We ran r2SCAN meta-GGA on V₃NiB₅ (space group Cmcm) and found that its energy above the convex hull of competing phases is 33 meV per atom and its DOS(EF) is 0.43 per eV per atom.